Calculations on gaseous Pt(CO)2(thf) (name: dicarbonyl(tetrahydrofuran)platinum) with ωB97X-D3(BJ) yield a minimum center–ligand bond length r(Pt–C) of 1.884 Å, a center-to-ligand d_max(Pt–C) of 1.899 Å, a centre-to-ligand Pt–O distance of 2.488 Å, a C–Pt–C angle of 137 ° and a C–Pt–O angle of 111 °.

Calculations on gaseous Pt(C2Me2)(CO)2⁻ (doublet, anion of: (2-butyne)dicarbonylplatinum) with ωB97X-D3(BJ) (remark: more diffuse functions might bind the anion more; the ion is at best metastable) yield a minimum center–ligand bond length r(Pt–C) of 1.917 Å, a center-to-ligand d_max(Pt–C) of 2.081 Å, a C–Pt–C angle of 108 ° and a C-Pt-C2Me2 angle of 126 degrees.